Computed values

epitaxial Ti strained to the in-plane lattice of Al(100) was studied in r2SCAN+rVV10 (remark: this method missed its lab check on wetting), where its energy per atom to add monolayer 1 from the unstrained bulk metal (negative if it wets) equals 0.13 eV, its energy per atom to add monolayer 2 from the unstrained bulk metal equals -0.21 eV, its energy per atom to add monolayer 3 from the unstrained bulk metal equals 0.09 eV, its change in surface energy from the first monolayer, against the bulk metal equals 0.27 J/m², its binding energy per atom of the first monolayer against free atoms (positive if bound) equals 4.74 eV and its energy per atom to bury the first monolayer under the substrate's top layer equals -0.90 eV.